Computed values

We ran GGA-PBE on a 2D sheet of ordered FeSe0.5Te0.5 and found that its magnetic moment per atom is 0.9 μB per atom. When ordered W0.5Mo0.5N (space group P3m1) (P3m1-type order, 6% pairs of dissimilar atoms) is calculated with rSCAN, the calculated energy gap is 0.0 eV. We ran PBE+U on V2GeO (space group Cmmm) and found that its average volume per atom is 13 A^3/atom. We ran r²SCAN on Cu2Te (space group Cmcm) and found that its electronic density of states near the Fermi level (within about 0.2 eV) is 0.078 states/eV per atom. We ran GGA-PBEsol on Fe6GaAs (space group P-6m2) (spins alternating (0001) planes) (remark: doubtful: it includes the strain energy of another functional's geometry) and found that its total energy with respect to the ferromagnetically initialised solution is 107.5 meV per Fe atom. When RuPt (space group P-6m2) (-3% biaxial strain in the (11-20) plane) is calculated with WC, the electronic density of states near the Fermi level (within about 0.2 eV) is 1.273 states/eV per atom and the average Fermi velocity is 3.736 10⁵ m/s. We ran r2SCAN+D3(BJ) on zinc-blende InAs (space group F-43m) (-2.4% biaxial strain in the (001) plane) and found that its total energy per atom referenced to zero strain is 8.480 meV per atom and its mean in-plane stress σ_∥ (positive = tensile) is -2.068 GPa. When AuMnSb (space group I-4m2) is calculated with GGA-PBEsol, the enthalpy of formation is 0.1 eV/atom. We ran r²SCAN on zinc-blende AlAs (space group F-43m) ((001)-plane biaxial strain: -1%) and found that its total energy per atom referenced to zero strain is 1.799 meV per atom and its mean in-plane stress σ_∥ (positive = tensile) is -1.244 GPa. When Zn2Si2Se3Te3 (space group Cm) is calculated with PBE+D3(BJ), the a is 13.80 Å, the unit-cell parameter b is 3.616 Å, the lattice parameter c is 10.14 Å, the D_calc is 5.303 g/cm³, the average nearest-neighbour interatomic distance is 2.461 Å and the lattice angle β of the conventional cell is 93.68 °. When Li2ZnCoF7 (space group Imma) is calculated with PBE+U, the magnetic moment per atom is 0.0 μB per atom. We ran GGA-PBEsol on Hf3CrN4 (space group C2/m) and found that its electronic density of states near the Fermi level (within about 0.2 eV) is 0.259 states/eV per atom, its spin polarization near E_F is -53.10 % and its highest spin magnetic moment among all atomic sites is 0.924 μ_B.